First-principles data

GaB3N4 (Imm2), at 8 GPa by HSE06@PBE → calculated band gap E_g 2.2 eV